rock-salt magnesia, arsenic atom occupying an oxygen lattice site, charge state -1 by GGA-PBEsol -> distance from As to Mg (the 6 nearest Mg) 2.28 Å, stretching force constant between As and Mg (the 6 nearest Mg) 11.2 eV/Å²